DFT results

Q: What does r²SCAN give for monoclinic Cu$_2$AlSe$_2$S (Cc, #9)?
A: The ΔH$_f$ is -0.6 eV/atom.